Calculated properties

At the PBE+D3(BJ) level, a neutral W vacancy (next to 6 Se) in WMoS2Se2 (P3m1) (36-atom cell, from the pure elements) shows a formation energy E_f of 4.88 eV.

At the MACE-MPA-0 (machine-learned potential) level, a Mo_W^0 center in TaWMo2N4 (P3m1, #156) (32-site supercell, all Δμ = 0 relative to the elemental phases) shows a formation energy E_f of -0.48 eV.

At the LDA level, a Cl_i^0 center in Cs2ClI (R-3m, #166) (28-site supercell, all Δμ = 0 relative to the elemental phases) shows a formation energy E_f of 0.20 eV.

At the PBE level, a neutral Y vacancy in GdYSb2 (R-3m) (28-atom cell, from the pure elements) shows a formation energy E_f of 4.81 eV.

According to PBE, a V_N^0 center (next to 2 Ge and 1 Si) in Ge3Si3N8 (P-6, #174) (28-site supercell, all Δμ = 0 relative to the elemental phases) has a formation energy E_f of 2.68 eV.

According to PBEsol, a Li_S^0 center (site 1 of 2) in LiGaS2 (Pna21, #33) (32-site supercell, all Δμ = 0 relative to the elemental phases) has a formation energy E_f of 2.14 eV.

According to PET-OMat-S (machine-learned potential), an As_Ga^0 center (site 1 of 5) in Ga5AlP4As2 (P3m1, #156) (36-site supercell, all Δμ = 0 relative to the elemental phases) has a formation energy E_f of 1.51 eV.

According to PBEsol, a V_Si^0 center in AlTaCSi (R3m, #160) (28-site supercell, all Δμ = 0 relative to the elemental phases) has a formation energy E_f of 1.93 eV.

At the WC level, an As_In^0 center in a sheet of LuInAsCl (36-site supercell, all Δμ = 0 relative to the elemental phases) (remark: doubtful: it includes the strain energy of another functional's geometry) shows a formation energy E_f of 1.42 eV.

According to PBEsol, a neutral Li interstitial in Sc3In2N5 (C2/m) (30-atom cell, from the pure elements) has a formation energy E_f of 2.32 eV.

According to PET-OMAD-S+D3(BJ) (machine-learned potential), a neutral Pt vacancy in ZrPtSi (Pnma) (24-atom cell, from the pure elements) has a formation energy E_f of 3.52 eV.

At the PBE level, an Al_i^0 center in InAlPAs (R3m, #160) (28-site supercell, all Δμ = 0 relative to the elemental phases) shows a formation energy E_f of 2.77 eV.

According to LDA, a Ni_S^0 center in pyrite-type NiS2 (Ni-rich limit, 24-atom supercell) has a formation energy E_f of 0.62 eV.

At the MACE-MPA-0+D3(BJ) (machine-learned potential) level, a neutral Te vacancy in Sb2Se2Te (R3m) (under +3% of biaxial strain in the (0001) plane, 35-atom cell, from the pure elements) shows a formation energy E_f of 1.36 eV.

At the PBE level, a neutral Te vacancy in PtSeTe (P3m1) (27-atom cell, from the pure elements) shows a formation energy E_f of 1.82 eV.

According to PBEsol, a neutral Al vacancy in MgAl2S2Se2 (I41md) (28-atom cell, from the pure elements) has a formation energy E_f of 5.33 eV.